DFT results

r²SCAN run on ordered K1.5Na0.5O (P42/mcm, no. 132) finished: D_calc = 2.26 g cm⁻³, cohesive energy Ec = 2.71 eV atom⁻¹
r²SCAN run on ZrNbSb (I4/mmm, no. 139) finished: D_calc = 7.99 g cm⁻³, energy above the convex hull of competing phases = -28 meV/atom, cohesive energy Ec = 5.52 eV atom⁻¹, N(EF) = 0.58 per eV per atom
r²SCAN+D4 run on C3H4O2Se (P21, no. 4) finished: D_calc = 2.24 g cm⁻³, energy above the convex hull of competing phases = 264 meV/atom
r²SCAN+U run on BeCoF6 (R-3, no. 148) finished: D_calc = 4.05 g cm⁻³, energy above the convex hull of competing phases = 122 meV/atom
GGA-PBE run on NiSnSe (Pca21, no. 29) finished: D_calc = 7.47 g cm⁻³, energy above the convex hull of competing phases = 6 meV/atom, cohesive energy Ec = 3.85 eV atom⁻¹, N(EF) = 0.21 per eV per atom
GGA-PBE run on Ni2Si (dinickel silicide) (P-62m, no. 189) finished: D_calc = 7.25 g cm⁻³, energy above the convex hull of competing phases = -43 meV/atom, cohesive energy Ec = 5.24 eV atom⁻¹, N(EF) = 0.33 per eV per atom; vs measured: Ni2Si (Pnma): density 7.2 g/cm³ (290 K)
r²SCAN+D3 run on La3GdO4Cl4 (P4mm) finished: D_calc = 5.73 g cm⁻³, energy above the convex hull of competing phases = 7 meV/atom
r²SCAN run on KBaLaI6 (Fdd2, no. 43) finished: D_calc = 3.46 g cm⁻³, energy above the convex hull of competing phases = 45 meV/atom, cohesive energy Ec = 3.43 eV atom⁻¹
r²SCAN+rVV10 run on K2CuZnSb2 (P-6m2) finished: D_calc = 4.20 g cm⁻³, energy above the convex hull of competing phases = 81 meV/atom, cohesive energy Ec = 2.57 eV atom⁻¹, N(EF) = 0.48 per eV per atom
r²SCAN run on Li5Ga2 (R-3m, no. 166) finished: D_calc = 2.64 g cm⁻³, energy above the convex hull of competing phases = 2 meV/atom, cohesive energy Ec = 2.21 eV atom⁻¹, N(EF) = 0.31 per eV per atom
r²SCAN run on YAlSi (I41md, no. 109) finished: D_calc = 3.93 g cm⁻³, energy above the convex hull of competing phases = -11 meV/atom, cohesive energy Ec = 4.80 eV atom⁻¹, N(EF) = 0.07 per eV per atom
r²SCAN+rVV10 run on vacancy-ordered double perovskite Rb2HfCl6 (Fm-3m) finished: D_calc = 3.70 g cm⁻³, energy above the convex hull of competing phases = -108 meV/atom, cohesive energy Ec = 4.16 eV atom⁻¹
r²SCAN+rVV10 run on RbSb (P212121, no. 19) finished: D_calc = 4.11 g cm⁻³, energy above the convex hull of competing phases = -41 meV/atom, cohesive energy Ec = 2.38 eV atom⁻¹; vs measured: density 4.08 g/cm³ (X-ray)
GGA-PBE run on BaSnTeO6 (P312) finished: D_calc = 5.39 g cm⁻³, energy above the convex hull of competing phases = -42 meV/atom, cohesive energy Ec = 4.67 eV atom⁻¹
r²SCAN run on AgO (argentic oxide) (P42/mmc, no. 131) finished: D_calc = 7.08 g cm⁻³, cohesive energy Ec = 3.01 eV atom⁻¹, N(EF) = 0.42 per eV per atom; vs measured: AgO (P21/c): density 7.4 g/cm³ (pycnometer)
r²SCAN run on Li2AuF5 (C2/m) finished: D_calc = 4.39 g cm⁻³, cohesive energy Ec = 3.52 eV atom⁻¹
r²SCAN run on Sr2LaTaO6 (I4/m) finished: D_calc = 6.45 g cm⁻³, energy above the convex hull of competing phases = 48 meV/atom, cohesive energy Ec = 6.58 eV atom⁻¹
r²SCAN run on zircon-type lutetium(III) phosphate finished: D_calc = 6.48 g cm⁻³, energy above the convex hull of competing phases = -180 meV/atom, cohesive energy Ec = 6.41 eV atom⁻¹; vs measured: density 6.53 g/cm³
r²SCAN run on Na2BaGeO4 (I-42m, no. 121) finished: D_calc = 4.49 g cm⁻³, energy above the convex hull of competing phases = 12 meV/atom, cohesive energy Ec = 4.66 eV atom⁻¹
r²SCAN+U run on Y2ZnTiO6 (P21/m) finished: D_calc = 5.00 g cm⁻³, energy above the convex hull of competing phases = 25 meV/atom
r²SCAN run on Zr2Fe3Si (R-3m, no. 166) finished: D_calc = 7.17 g cm⁻³, energy above the convex hull of competing phases = 18 meV/atom, cohesive energy Ec = 5.45 eV atom⁻¹, N(EF) = 0.41 per eV per atom
HSE run on NaSmO2 (Fd-3m, no. 227) finished: D_calc = 5.72 g cm⁻³, energy above the convex hull of competing phases = 36 meV/atom
r²SCAN run on Ba3Ru2Nb2O12 (P4/mmm, no. 123) finished: D_calc = 6.42 g cm⁻³, energy above the convex hull of competing phases = 70 meV/atom, cohesive energy Ec = 5.96 eV atom⁻¹, N(EF) = 0.21 per eV per atom
r²SCAN+U run on NiFeO(AsO4) (C2/c, no. 15) finished: D_calc = 4.77 g cm⁻³, energy above the convex hull of competing phases = 26 meV/atom
GGA-PBE run on Cs2AcCl5 (Cmcm), no spin finished: D_calc = 3.52 g cm⁻³, cohesive energy Ec = 3.84 eV atom⁻¹
r²SCAN run on FeRuAl2 (I4/mmm, no. 139) finished: D_calc = 6.83 g cm⁻³, energy above the convex hull of competing phases = 105 meV/atom, cohesive energy Ec = 5.01 eV atom⁻¹, N(EF) = 0.53 per eV per atom
r²SCAN+rVV10 run on Cr2Te2I (Pnma, no. 62) finished: D_calc = 5.92 g cm⁻³, energy above the convex hull of competing phases = 59 meV/atom, cohesive energy Ec = 3.23 eV atom⁻¹, N(EF) = 0.43 per eV per atom
r²SCAN run on NaLuF4 (sodium lutetium tetrafluoride) (I41/amd, no. 141) finished: D_calc = 6.02 g cm⁻³, energy above the convex hull of competing phases = 19 meV/atom
r²SCAN run on Nb3BeGa (Pmc21, no. 26) finished: D_calc = 7.65 g cm⁻³, cohesive energy Ec = 5.51 eV atom⁻¹, N(EF) = 0.483 per eV per atom
r²SCAN+rVV10 run on SbTeI (antimony telluride iodide) (C2/m, no. 12) finished: D_calc = 5.83 g cm⁻³, energy above the convex hull of competing phases = -27 meV/atom, cohesive energy Ec = 2.51 eV atom⁻¹; vs measured: SbTeI (orthorhombic): density 5.96 g/cm³ (X-ray density)
GGA-PBE run on Mo2ReB2 (P4/mbm, no. 127) finished: D_calc = 11.74 g cm⁻³, cohesive energy Ec = 6.93 eV atom⁻¹, N(EF) = 0.62 per eV per atom
r²SCAN+rVV10 run on Pb(AsF6)F (C2/m) finished: D_calc = 5.35 g cm⁻³, energy above the convex hull of competing phases = 79 meV/atom, cohesive energy Ec = 3.79 eV atom⁻¹